First-principles data

HSE run on CrFCl₂ (Immm), (001)-plane biaxial strain: -1% finished: computed band gap = 3.45 eV